Computed values

When a (110)-oriented surface of Pt3Au intermetallic (Pmmm) (11.4 Å film) is calculated with HSE06 (remark: doubtful: it includes the strain energy of another functional's geometry), the surface energy is 1.45 J m-2.